First-principles data

Task: estimate the r²SCAN result for B substituting for C (B(C)) in Nb4C2PS in P-6m2 (under +2.4% of biaxial strain in the (0001) plane, 1 in 8).
Answer: energy of substitution -0.31 eV

Q: What does r2SCAN+D3(BJ) give for Bi substituting for Ge (Bi(Ge)) (next to 3 Ge and 1 Sn) in SnGeSi in P3m1 (1 in 8) (remark: doubtful: it includes the strain energy of another functional's geometry)?
A: The energy of substitution is 0.85 eV.